Cl replacing Ni at the (110) twin boundary in NiSi with the MnP structure, one Ni atom replaced by solute per 0.68 nm² of GB, 2.7 Å from the boundary plane by r²SCAN (remark: not checked against measurements) -> segregation energy relative to a substitutional site in bulk NiSi (negative = favorable segregation) -0.70 eV
bare Si(001)-2×1 surface with one Ge atom occupying the closest equivalent top-layer position that has no bond to the site, reaction SiH3CH3(g) → SiH2CH3* + H* (dissociative adsorption) at the two atoms of one dimer (bare Si and bare Si), 2.36 nm² slab cell by rev-vdW-DF2//r2SCAN+rVV10 (remark: not checked against measurements) -> adsorption energy of the reactant before it reacts (negative values mean binding) -0.59 eV, reaction energy relative to the separated reactants -2.10 eV
TiO$_2$ in the rutile structure with Ga on 2 of the Ti sites and 1 O site left vacant in 8 formula units, fully strained single-domain (110) epilayer on IrO$_2$, lowest-energy configuration sampled, SG P1, axes as in ideal rutile, a ≤ b, at 0 K and constant strain by r2SCAN+rVV10 with its own Born charges and ε∞ (remark: this method missed its lab check; for one orientation of the dopants; the cell is polar, so this may be a frozen ferroelectric's response; undoped rutile TiO2 comes out much too soft) -> ε$_a$(0) 52.2, static permittivity ε$_b$ 71.4, c-axis static dielectric constant 106
reaction Ir(CH2CHCHCH2)(Cp)* + O* → Ir(Cp)* + CH2CHCHCH2O* on Ir(211) by rev-vdW-DF2 (remark: this method missed its lab check; the barrier may be far too high, as the path may not begin at the reactant's lowest pose; only an estimate, as no saddle converged) -> E$_a$ relative to separately adsorbed reactants 2.25 eV
2H-WSe2 in P63/mmc, interstitial Au by r2SCAN+rVV10 (remark: the spin is unsure; a lower state may be missing) -> number of unpaired spins in charge state +1 0.0, number of unpaired spins in charge state 0 1, number of unpaired spins in charge state -1 0.0, Au local moment for q = 0 (PAW sphere) 0.13 μ_B
monoclinic P21/c Hf$_{0.5}$Zr$_{0.5}$O$_2$ with 18.8% cation-site Y doping and 4.69% of O sites vacant for charge compensation, fully relaxed, single Hf$_{13}$Zr$_{13}$Y$_6$O$_{61}$ SQS by PBEsol -> mean strain-clamped static permittivity, electronic plus ionic 18.5, lowest eigenvalue of the clamped static dielectric tensor 16.3, intermediate principal value of the clamped static dielectric tensor 19.0, maximum principal static dielectric constant, strain-clamped 20.1
α-PbO$_2$ phase of TiO$_2$ with 2 scandium in place of titanium and 1 oxygen vacancy per 12 formula units, fully optimized lattice, most stable atomic arrangement found by LDA (remark: the same calculation in r2SCAN+rVV10 missed its lab check; the rutile cell can't hold a distortion that may lower it; these methods wrongly put other TiO2 phases below rutile; the α-PbO2-type cell's phonons weren't tested) -> energy difference ΔE relative to the rutile structure -34.2 meV per formula unit
atomic nitrogen adsorbate layer on the Sc/Si-terminated ScSi(010) slab (bulk cell with c < a < b), simulation cell of 1.16 nm² in the surface plane by RPBE//rev-vdW-DF2 (remark: not checked against measurements) -> adlayer formation energy per adsorbate at 0.9/nm², with gas-phase N$_2$ as the reference state -0.51 eV
reaction Rh(acac)(CO)2* → Rh(CH3C(O)CHC(CH2)O)(CO)2* + H* on Rh(111) precovered with 5.1 H per nm², 1.57 nm² cell, acac: acetylacetonate by harmonic transition-state theory on optB88-vdW//rev-vdW-DF2 (remark: the same calculation in rev-vdW-DF2 missed its lab check on clean surfaces' barriers; may be too fast, as any rise to the separated fragments isn't counted) -> log10 of the rate constant of the forward reaction in s⁻¹ at 200 °C 8.6, log10 of the rate constant of the forward reaction in s⁻¹ at 300 °C 9.2, log10 of the rate constant of the forward reaction in s⁻¹ at 400 °C 9.7, log₁₀ of the reaction probability per gas-surface collision at 300 °C, without blocking by the layer 0.0
V_O+NH near the interface of amorphous HfO$_2$ on amorphous In$_2$O$_3$, d$_{int}$ = 0.0 Å (in a-HfO$_2$, from interface #1) by HISS (remark: one site in one model; a lower structure may be missing; the passivant doesn't stay bonded at the defect; includes a wider rearrangement of the stack; its depth differs with its charge; not checked against measurements) -> passivation energy relative to N$_2$ and H$_2$ molecular reservoirs (negative = exothermic), E$_F$ at midgap of amorphous In$_2$O$_3$ 0.17 eV, NH$_3$ passivation energy with H$_2$ as by-product, negative when exothermic, Fermi level mid-gap in amorphous In$_2$O$_3$ 1.40 eV
reaction Ti(N(CH3)2)2Cl* → Ti(N(CH3)2)2* + Cl* on Si-terminated C49-TiSi2(021) (axes a < c < b) by RPBE//rev-vdW-DF2 -> activation energy (E$_a$) relative to the adsorbed reactant state 0.34 eV
the aqueous conversion of [In(C2H7NO)2(H2O)2]³⁺ (octahedral, singlet, ligand bound by 2 alcohol OH and 2 amine N, protonated at coordinated alcohol O ×2) to [In(C2H7NO)(C2H8NO)(OH)(H2O)3]³⁺ (octahedral, singlet, ligand bound by 1 alcohol OH and 1 amine N, protonated at alcohol O, amine N and coordinated alcohol O), balanced by liquid water; ligand, in any protonation state: ethanolamine by ωB97M-V/SMD//B3LYP-D4 with 12 explicit outer waters and a learned potential's vibrations (remark: not checked against measurements; unsure by about 10 kJ/mol) -> standard ΔG at 25 °C 11.0 kJ mol⁻¹